First-principles data

hybrid DFT (HSE06) predicts that MoCo (R-3m) (remark: not the ground state) has a calculated E_gap of 0.00 eV.